Crystal & Symmetry & Functional & Distance between the nearest zirconium and bismuth atoms [Å] \\
\hline
Bi₂Zr & C2/m, no. 12 & r²SCAN+rVV10 & 3.07 \\